Simulation summary

Mo3Li4O11 [C2, #5]
functional: r2SCAN
incompressibility: 27 GPa